{"formula": "Na3Li3ZnF8", "sg": "R-3m", "xc": "r2SCAN", "volume [Å³/atom]": 11}
{"formula": "Fe2Co3Zn", "sg": "Cmmm", "xc": "r2SCAN", "volume [Å³/atom]": 12}
{"formula": "C13H10FNO4S", "sg": "Pc", "xc": "r2SCAN+rVV10", "volume [Å³/atom]": 10}
{"formula": "TiMn3Pt12", "sg": "P4/mmm", "xc": "r2SCAN", "volume [Å³/atom]": 15}
{"formula": "SrAcVO4", "sg": "I4mm", "xc": "r2SCAN+U", "volume [Å³/atom]": 14}
{"formula": "Rh5Ir6Cu", "sg": "Immm", "xc": "r2SCAN", "volume [Å³/atom]": 14}
{"formula": "LiSbTeO6", "sg": "P-31c", "xc": "r2SCAN", "volume [Å³/atom]": 12}
{"formula": "Sc5HfSb6", "sg": "C2/m", "xc": "r2SCAN+rVV10", "volume [Å³/atom]": 25}
{"formula": "Ca3Rh6P5", "sg": "Pmmn", "xc": "r2SCAN", "volume [Å³/atom]": 16}
{"formula": "La6BiP2Se3", "sg": "C2/m", "xc": "r2SCAN+rVV10", "volume [Å³/atom]": 29}
{"formula": "ScZrIr2Ga4", "sg": "Amm2", "xc": "r2SCAN", "volume [Å³/atom]": 17}
{"formula": "Pd2PtAs", "sg": "Cmcm", "xc": "r2SCAN", "volume [Å³/atom]": 16}
{"formula": "MgAl5", "sg": "P1", "xc": "r2SCAN", "volume [Å³/atom]": 17}
{"formula": "HfNiSi", "sg": "Pnma", "xc": "r2SCAN", "volume [Å³/atom]": 14}
{"formula": "LiTi2CoIr2Al2", "sg": "P-4m2", "xc": "r2SCAN", "volume [Å³/atom]": 14}
{"formula": "Rb3Y3HfS8", "sg": "R-3m", "xc": "r2SCAN+rVV10", "volume [Å³/atom]": 28}